Task: estimate the r2SCAN result for LiMgPtSc [No. 216].
Answer: volume per atom 17.1 Å³ per atom

Task: estimate the r2SCAN result for CoMoSi [No. 62].
Answer: bulk modulus B0 250 GPa

Q: What does r2SCAN give for BPt6Rh2 [No. 194]?
A: The volume per atom is 14.1 Å³ per atom.

Q: What does r2SCAN give for CeEuN2 [P4/mmm]?
A: The crystallographic density Dx is 8.21 g/cc, the energy above the lowest-energy combination of other phases is 49 meV atom⁻¹, the atomization energy per atom is 5.40 eV per atom and the density of states at the Fermi energy is 0.93 per eV per atom.

Q: What does r2SCAN give for GdNb2B6 [P6/mmm]?
A: The magnetization M is 0.00 μ_B/atom.

Task: estimate the derived from the RPA on formation and cohesion (on PBEsol's orbitals) result for Li3Sn [No. 166].
Answer: RPA formation energy per Li atom -0.58 eV

Task: estimate the r²SCAN0 result for F6GaTa [No. 225].
Answer: volume per atom 23.4 Å³ per atom

Q: What does r2SCAN give for BiNaO6V2 [No. 107]?
A: The volume per atom is 12.8 Å³ per atom.

Task: estimate the r2SCAN result for BiPd3 [No. 123].
Answer: volume per atom 17.3 Å³ per atom

Q: What does r2SCAN give for Mo2N3V [No. 194]?
A: The E_form is -0.74 eV per atom.

Task: estimate the r2SCAN result for kesterite-type Cu2S4SiZn.
Answer: shear modulus G 39 GPa and Young's modulus 101 GPa

Q: What does a study of an altermagnet's splitting in HSE06 (with r²SCAN's k-mesh correction) give for Ni3O8V2 [No. 14] (remark: from a coarse k-mesh)?
A: The mean AM spin splitting at the HSE06 level is 0.029 eV.

Task: estimate the r²SCAN+U result for CaCrF6Na [No. 163].
Answer: E_form -3.46 eV per atom

Task: estimate the r²SCAN+rVV10 result for CrMnNaO4 [No. 11].
Answer: maximum atomic magnetic moment μ_max 2.54 μB, spontaneous magnetization 0.00 T and FM stabilisation energy against the most favourable competing order -26 meV per magnetic atom

Q: What does r2SCAN give for O4ScV [No. 151]?
A: The magnetization M is 0.00 μ_B/atom.

Task: estimate the DD-r²SCANH with spin-orbit coupling result for rhombohedral AlBiO3.
Answer: offset of the lowest direct gap above the band gap computed with DD-r²SCANH 0.02 eV